First-principles data

compound; system; theory; remark; energy of the overall reaction per atom removed [eV]
HfF₄(100) plus one HfF₄ unit; reaction Hf* + 4 F* + HCOOH(g) → HfF3(HCOO)(g) + HF(g) at the added Hf atom (originally bonded to 6 F), 1.52 nm² cell; ωB97M-V//r2SCAN+rVV10; r2SCAN+rVV10 missed its lab check on which materials etch; 2.32